Calculated properties

antifluorite Na2S; DFT (PBE); orientationally averaged effective hole mass (harmonic average) 0.954 m0